Within GW (G₀W₀@PBE), sphalerite-type CdSe is found to have a theoretical smallest valence-to-conduction band gap at the same k-point of 1.274 eV. Experimentally, it has a band gap of 1.7 eV (sphalerite, 300 K, direct).
Sn3As4 in P-43m was studied in DFT-HSE06, where its theoretical smallest valence-to-conduction band gap at the same k-point equals 1.165 eV.
Within HSE06@PBE, Ga2CS in R3m (-1% uniaxial strain parallel to [0001]) is found to have a theoretical smallest valence-to-conduction band gap at the same k-point of 2.107 eV.
A sheet of GeSb2Se2Te2 was studied in DFT-PBE (remark: doubtful: the gap is so narrow that the bands may be crossed or inverted), where its theoretical smallest valence-to-conduction band gap at the same k-point equals 0.243 eV.
W4SSe7 in P3m1 (biaxially strained by +0.8% in the (0001) plane) was studied in rev-vdW-DF2, where its theoretical smallest valence-to-conduction band gap at the same k-point equals 0.959 eV.
LiAgCl2 in R-3m was studied in HSE06@PBE, where its theoretical smallest valence-to-conduction band gap at the same k-point equals 4.595 eV.
YLaSi2O7 in C2 (using the YLuSi2O7 cell parameters) was studied in DFT-PBE, where its theoretical smallest valence-to-conduction band gap at the same k-point equals 5.292 eV.
Within DFT-HSE06, InGa3S4 in P3m1 is found to have a theoretical smallest valence-to-conduction band gap at the same k-point of 1.986 eV.